Simulation summary

r2SCAN run on monoclinic zirconia, As-for-O substitution, charge -1, on the O site with 3 Zr at 2.05 to 2.16 Å, atom: O with 3 Zr at 2.09 to 2.20 Å and 1 O at 2.67 Å, 2.7 Å from the defect finished: ground-state q_Bader(O) = -1.30 e, defect-induced change in the Bader charge on oxygen = 0.00 e